formula	system	method	remark	reaction energy from isolated reactants to isolated products [eV]
silicon dangling bond with two Si neighbors and one O neighbor, near the interface between Si(001) and HfO₂	0.6 Å into the Si from interface 2, the lower (001) face of Si against HfO2, total charge 0, reaction: Si• + HF → Si-F + H	LC-ωPBE	one path at one site in one model; not checked against measurements	-0.39
a Si dangling bond (backed by two Si and one O) near the interface of SiO2 on Si(001)	1.2 Å into the Si from interface 1, total charge 0, reaction: Si• + H2 → Si-H + H	LC-ωPBE	one path at one site in one model; the same calculation in HSE06 missed its lab check	0.79
Al(N)3 dangling-bond defect near the interfaces of Si₃N₄ with the polar faces of Al₀.₂₅Ga₀.₇₅N	0.7 Å into the Al0.25Ga0.75N from interface 1, the metal face, (0001), of Al0.25Ga0.75N against Si3N4, total charge 0, reaction: Al-H + HF → Al-F + H2	r2SCAN+rVV10	one path at one site in one model; not checked against measurements	-2.02
Ge3≡Ge• center near the Ge(001)/nitrided GeO₂ interface	0.9 Å into the Ge from interface 1, total charge 0, reaction: Ge• + H2 → Ge-H + H	r2SCAN	one path at one site in one model; an end point may not be fully relaxed; not checked against measurements	1.63
an In dangling bond (backed by two As and one O) near the interface of HfO2 on In-terminated InAs(001)	0.3 Å into the InAs from interface 1, the upper cation-terminated (001) face of InAs against HfO2, total charge 0, reaction: In• + HCl → In-Cl + H	LC-ωPBE	one path at one site in one model; an end point may not be fully relaxed; not checked against measurements	0.85
dangling bond on a Ge atom back-bonded to two Ge and one Si, near the interface between SiO₂ and unstrained Si₀.₂₅Ge₀.₇₅(001)	0.5 Å into the Si0.25Ge0.75 from interface 2, total charge 0, reaction: Ge• + H2 → Ge-H + H	RPBE	one path at one site in one model; the same calculation in HSE06 missed its lab check	1.52
an N dangling bond (backed by three Ga) near the interface of Al2SiO5 on GaN(0001)	1.1 Å into the GaN from interface 2, the N face, (000-1), of GaN against Al2SiO5, total charge 0, reaction: N• + H2 → N-H + H	RPBE	one path at one site in one model; not checked against measurements	0.00
gallium dangling bond back-bonded to three nitrogen atoms near the interface of Si₃N₄ on polar GaN faces	0.6 Å into the GaN from interface 1, the Ga face, (0001), of GaN against Si3N4, total charge 0, reaction: Ga• + H2 → Ga-H + H	HSE06	one path at one site in one model; not checked against measurements	1.21
near-interface Si dangling bond with one O and two Si back-bonds at SiO₂-covered Si₀.₇₅Ge₀.₂₅(001) strained to Si	0.7 Å into the Si0.75Ge0.25 from interface 2, total charge 0, reaction: Si• + HF → Si-F + H	RPBE	one path at one site in one model; not checked against measurements	0.64
trivalent silicon defect bonded to three Si atoms near the interface of HfO₂/SiO₂ on Si(001)	0.6 Å into the Si from interface 4, the lower (001) face of Si against SiO2, total charge 0, reaction: Si• + HF → Si-F + H	LC-ωPBE	one path at one site in one model; not checked against measurements	0.44
(001) silicon with a Si₄O₅N₂ overlayer	Si dangling bond (backed by three Si, a model of the Pb1 centre) near the interface, 1.0 Å into the Si from interface 2, total charge 0, reaction: Si• + H2 → Si-H + H	LC-ωPBE	one path at one site in one model; the same calculation in HSE06 missed its lab check	1.07
a Si dangling bond (backed by three C) near the interface of SiO2 on the polar faces of 4H-SiC (model 3)	0.6 Å into the 4H-SiC from interface 1, the Si face, (0001), of 4H-SiC against SiO2, total charge 0, reaction: Si• + HCl → Si-Cl + H	LC-ωPBE	one path at one site in one model; not checked against measurements	0.05
Ga dangling bond back-bonded to three N atoms near the Al₂O₃/Al₀.₂₅Ga₀.₇₅N(0001) interface	0.9 Å into the Al0.25Ga0.75N from interface 1, the Ga face, (0001), of Al0.25Ga0.75N against Al2O3, total charge 0, reaction: Ga• + HCl → Ga-Cl + H	r2SCAN	one path at one site in one model; not checked against measurements	1.51
undercoordinated In with one dangling bond, two bonds to P and one to O near the interface of Al₂O₃-capped, In-terminated InP(001)	0.4 Å into the InP from interface 2, the lower cation-terminated (001) face of InP against Al2O3, total charge 0, reaction: In• + HCl → In-Cl + H	LC-ωPBE	one path at one site in one model; the dangling bond's spin starts on another atom; may include a change elsewhere in the stack; not checked against measurements	0.51
a Si dangling bond (backed by two Si and one Ge) near the interface of HfO2/SiO2 on Si0.75Ge0.25(001) strained to Si	0.4 Å into the Si0.75Ge0.25 from interface 1, the upper (001) face of Si0.75Ge0.25 against SiO2, total charge 0, reaction: Si• + H2 → Si-H + H	r2SCAN	one path at one site in one model; the same calculation in HSE06 missed its lab check	1.20
Ga DB (As_2O back-bonded) near Al₂O₃/GaAs(001) with Ga termination	0.5 Å into the GaAs from interface 2, the lower cation-terminated (001) face of GaAs against Al2O3, total charge 0, reaction: Ga• + HF → Ga-F + H	HSE06	one path at one site in one model; not checked against measurements	0.51